When a Se atom occupying a Br lattice site in CaNaClBr₂ [Cmcm] (substitution level 1/12) is calculated with HSE06, the calculated widest gap near the Fermi level is 2.620 eV, the calculated gap between filled and empty levels is 2.283 eV, the net spin moment of the cell is 1 μB and the largest spin moment on one atom is 0.711 μB.

We ran HSE06 on MgZn3Si2O8 [Imm2] and found that its calculated widest gap near the Fermi level is 4.310 eV and its calculated gap between filled and empty levels is 4.310 eV.

When a neutral vacant Se site (site 1 of 5) in Ga₅InSe₅S [Cm] (calculated in a cell of 36 atoms) is calculated with HSE06+D3(BJ), the calculated widest gap near the Fermi level is 0.940 eV and the calculated gap between filled and empty levels is 0.940 eV.

We ran LAK on a neutral Ge vacancy in CaGeO3 [R-3] (40-atom cell) and found that its calculated widest gap near the Fermi level is 3.573 eV and its calculated gap between filled and empty levels is 0.000 eV.

When Al₂BPAs₂ [P3m1] is calculated with MS2, the calculated widest gap near the Fermi level is 0.946 eV and the calculated gap between filled and empty levels is 0.946 eV.

We ran r²SCAN on a neutral vacant Sb site (site 1 of 5) in Al₄In₂PSb₅ [P1] (calculated in a cell of 24 atoms) and found that its calculated widest gap near the Fermi level is 0.203 eV and its calculated gap between filled and empty levels is 0.000 eV.

We ran HSE06 on CuBaAs [P2₁3] and found that its calculated widest gap near the Fermi level is 1.317 eV and its calculated gap between filled and empty levels is 1.317 eV.

When a neutral vacant P site (site 1 of 2) in Mg₂NaRbP₂ [P4mm] (calculated in a cell of 24 atoms) is calculated with mTASK (remark: doubtful), the calculated widest gap near the Fermi level is 0.966 eV.

When Ga₅InSb₆ [P2] is calculated with HSE06, the calculated widest gap near the Fermi level is 0.594 eV and the calculated gap between filled and empty levels is 0.594 eV.

When a neutral vacant Ag site (3-fold site) in PtAg₃F₇ [Cm] (calculated in a cell of 33 atoms) is calculated with HSE06, the calculated widest gap near the Fermi level is 2.448 eV, the calculated gap between filled and empty levels is 0.481 eV, the net spin moment of the cell is 1 μB and the largest spin moment on one atom is 0.403 μB.

When VBiSrO₅ [P-1] is calculated with HSE06, the calculated widest gap near the Fermi level is 4.172 eV and the calculated gap between filled and empty levels is 4.172 eV.

When a Sc atom occupying a Ti lattice site in AlPtMnTi [F-43m] (substitution level 1/8) is calculated with DD-r2SCANH, the calculated widest gap near the Fermi level is 0.585 eV and the calculated gap between filled and empty levels is 0.000 eV.

We ran r²SCAN on UCaLiF₈ [I-4] and found that its calculated widest gap near the Fermi level is 2.507 eV and its calculated gap between filled and empty levels is 1.015 eV.

We ran DD-RSH-CAM on zinc-blende BePo [F-43m] and found that its calculated widest gap near the Fermi level is 2.313 eV and its calculated gap between filled and empty levels is 2.313 eV.

When a Hf atom occupying a Mg lattice site in rock-salt MgSe [Fm-3m] (substitution level 1/16) is calculated with HSE06 (remark: doubtful: the moment doesn't fit the electron count, so bands are partly filled on this k-mesh), the calculated widest gap near the Fermi level is 2.626 eV, the calculated gap between filled and empty levels is 0.000 eV, the net spin moment of the cell is 1.25 μB and the largest spin moment on one atom is 0.686 μB. In the lab, undoped MgSe (zincblende, F-43m) shows a band gap of 4.0 eV.

When CaH₄SeO₆ [C2/c] is calculated with HSE06, the calculated widest gap near the Fermi level is 6.420 eV and the calculated gap between filled and empty levels is 6.420 eV.